{"formula": "K2UCl6", "sg": "P-1", "xc": "r²SCAN+U", "energy of formation [eV per atom]": -2.20, "expt.": "K2UCl6 (phase not stated): formation enthalpy = -2.225 eV/atom (298 K)"}
{"formula": "orthorhombic Yb2PdGe6", "sg": "Amm2", "xc": "r2SCAN", "energy of formation [eV per atom]": -0.43}
{"formula": "tetragonal Pd9AgZn2", "sg": "P4/mmm", "xc": "r2SCAN", "energy of formation [eV per atom]": -0.23}
{"formula": "TmAu2", "sg": "I4/mmm", "xc": "r2SCAN", "energy of formation [eV per atom]": -0.97}
{"formula": "Cu5Ge2", "sg": "Cmcm", "xc": "r2SCAN", "energy of formation [eV per atom]": 0.07}
{"formula": "FeCo5Al6", "sg": "Cmmm", "xc": "r2SCAN", "energy of formation [eV per atom]": -0.48}
{"formula": "rhombohedral GaTe", "sg": "R-3m", "xc": "r²SCAN+rVV10", "energy of formation [eV per atom]": -0.41, "expt.": "GaTe (C2/m): formation enthalpy = -78 kJ/mol (298 K, calorimetry)"}
{"formula": "YWO4Br", "sg": "P-1", "xc": "r2SCAN", "energy of formation [eV per atom]": -2.75}
{"formula": "tetragonal Sr2MgRh4Sn3", "sg": "P-4m2", "xc": "r2SCAN", "energy of formation [eV per atom]": -0.66}
{"formula": "tetragonal FrAlH4", "sg": "I41/amd", "xc": "r2SCAN", "energy of formation [eV per atom]": -0.27}
{"formula": "monoclinic Li4RhGeO6", "sg": "C2", "xc": "r2SCAN", "energy of formation [eV per atom]": -1.86}
{"formula": "orthorhombic Ba3PbTe4", "sg": "Pmmm", "xc": "r²SCAN+rVV10", "energy of formation [eV per atom]": -1.68}
{"formula": "tetragonal Na2InGaTe4", "sg": "I-4", "xc": "r²SCAN+rVV10", "energy of formation [eV per atom]": -0.69}
{"formula": "orthorhombic LaY2P3", "sg": "Immm", "xc": "r2SCAN", "energy of formation [eV per atom]": -1.83}
{"formula": "trigonal Th2AsI2", "sg": "P-3m1", "xc": "r²SCAN+rVV10", "energy of formation [eV per atom]": -1.42}
{"formula": "orthorhombic Na2PdSe2", "sg": "Immm", "xc": "r2SCAN", "energy of formation [eV per atom]": -0.94}
{"formula": "monoclinic K2Li2ThSe4", "sg": "C2/m", "xc": "r²SCAN+rVV10", "energy of formation [eV per atom]": -1.70}
{"formula": "tetragonal SrNiIn3", "sg": "I4mm", "xc": "r2SCAN", "energy of formation [eV per atom]": -0.39}
{"formula": "monoclinic NiV2Se6", "sg": "C2/m", "xc": "r²SCAN+rVV10", "energy of formation [eV per atom]": -0.61}
{"formula": "orthorhombic YCo2In", "sg": "Pmma", "xc": "r2SCAN", "energy of formation [eV per atom]": -0.29}
{"formula": "orthorhombic Ba2AuP3", "sg": "Fmmm", "xc": "r²SCAN+rVV10", "energy of formation [eV per atom]": -0.91}
{"formula": "monoclinic La2Pd2Au3", "sg": "C2/m", "xc": "r2SCAN", "energy of formation [eV per atom]": -0.83}
{"formula": "K2YGaCl6", "sg": "R3", "xc": "r²SCAN+rVV10", "energy of formation [eV per atom]": -2.15}
{"formula": "tetragonal CaLaYAg", "sg": "P4mm", "xc": "r2SCAN", "energy of formation [eV per atom]": -0.13}
{"formula": "Ca6SbSe4", "sg": "Cmcm", "xc": "r²SCAN+rVV10", "energy of formation [eV per atom]": -1.94}
{"formula": "rhombohedral La2Pt6CuB", "sg": "R-3m", "xc": "r2SCAN", "energy of formation [eV per atom]": -0.89}
{"formula": "orthorhombic SrCa7Mg5", "sg": "Imm2", "xc": "r2SCAN", "energy of formation [eV per atom]": -0.03}
{"formula": "monoclinic Sc4Hf4Zr", "sg": "C2/m", "xc": "r2SCAN", "energy of formation [eV per atom]": 0.04}
{"formula": "Mg2AgAu3", "sg": "P4/mmm", "xc": "r2SCAN", "energy of formation [eV per atom]": -0.43}
{"formula": "orthorhombic RbLuMnTe3", "sg": "Cmcm", "xc": "r²SCAN+rVV10", "energy of formation [eV per atom]": -1.25}
{"formula": "orthorhombic TlGaOSe", "sg": "Pca21", "xc": "r²SCAN+rVV10", "energy of formation [eV per atom]": -1.17}
{"formula": "BaPt3Al2", "sg": "P6/mmm", "xc": "r2SCAN", "energy of formation [eV per atom]": -1.03}